1. ZrGeO₄ (Cmmm): GGA-PBEsol lowest q = 0 optical phonon frequency ν_opt (minus sign if imaginary) 122.7 1/cm, mean electronic dielectric constant ε∞ 4.937, n_avg (long-wavelength limit, mean over directions) 2.222